Calculated properties

formula; symmetry; theory; result
Al2 Mn1; C2/c; DFT-r2SCAN; net magnetization 0.00 μB/atom
GeBi; P-3m1; r2SCAN+rVV10; compression modulus 36 GPa